When Cd on Ga's site next to Fe on Ga's site in wurtzite GaN in P63mc (charge 0, spin 2, about C1 symmetry, nucleus: Ga with 4 N at 1.93 to 1.99 Å, 3.17 Å from the atom with the most spin) is calculated with PBEsol on HSE06 geometries (remark: the isotropic part lacks core polarization), the isotropic ⁶⁹Ga hyperfine coupling a is 10.4 MHz and the axial ⁶⁹Ga hyperfine coupling b (A∥ = a + 2b) is 0.77 MHz.